{"compound": "Mn3Fe4Co intermetallic", "space_group": "Pmm2", "method": "PBEsol", "remark": "doubtful", "N(E) within ~0.4 eV of E_F [states/eV per atom]": 1.194, "spin polarization near the Fermi level [%]": 0.46, "G_H [GPa]": 179.9, "aggregate Young's modulus Y (VRH) [GPa]": 442.9, "highest zone-center phonon frequency of the computed cell [cm^-1]": 318.6, "maximum atom-resolved spin moment [Bohr magnetons]": 0.855}